Calculated properties

* S$_3$W$_2$ (#11): LDA electronic density of states near the Fermi level (within about 0.2 eV) 0.356 states/eV per atom
* Cu$_3$FeTa$_4$ (#47), lattice fixed to that of Hf$_4$FeCu$_3$: PBEsol electronic density of states near the Fermi level (within about 0.2 eV) 0.736 states/eV per atom, spin polarisation in the vicinity of the Fermi level 33.65 %, max. atomic spin moment m$_s$ 1.363 μ_B
* Al$_3$Co$_3$Ni$_2$Ti$_2$ (#99): PBEsol electronic density of states near the Fermi level (within about 0.2 eV) 0.797 states/eV per atom, spin polarisation in the vicinity of the Fermi level 4.22 %
* GeIn$_5$S$_4$ (#87), lattice fixed to that of Sc$_5$GeS$_4$: LDA electronic density of states near the Fermi level (within about 0.2 eV) 0.239 states/eV per atom
* CdI2-type titanium ditelluride, uniaxial ε_[11$\bar{2}$0] = +1%, ε$_⊥$ = 0: TASK electronic density of states near the Fermi level (within about 0.2 eV) 0.353 states/eV per atom, mean Fermi speed 3.838 10⁵ m/s
* Al$_4$Ba$_2$CuIr (#38): MS-PBEl electronic density of states near the Fermi level (within about 0.2 eV) 0.525 states/eV per atom
* HgPb$_2$Te$_4$Zn (#10): GAM electronic density of states near the Fermi level (within about 0.2 eV) 0.251 states/eV per atom
* WPd7 (I4/mmm): TM electronic density of states near the Fermi level (within about 0.2 eV) 0.745 states/eV per atom
* FePd$_2$Zr (#139): PBEsol+SOC electronic density of states near the Fermi level (within about 0.2 eV) 0.772 states/eV per atom, max. atomic spin moment m$_s$ 2.548 μ_B, maximum absolute local orbital moment 0.089 μ_B
* AuNb$_8$ (#139): LDA electronic density of states near the Fermi level (within about 0.2 eV) 0.900 states/eV per atom
* BMg$_2$Pt$_4$ (#65): HSE06 (remark: doubtful: differences from other cells or methods may come from unequal k-meshes, smearings or other settings) electronic density of states near the Fermi level (within about 0.2 eV) 0.226 states/eV per atom
* NiAg (Pmma): r²SCAN+SOC electronic density of states near the Fermi level (within about 0.2 eV) 0.927 states/eV per atom, max. atomic spin moment m$_s$ 0.545 μ_B, maximum absolute local orbital moment 0.054 μ_B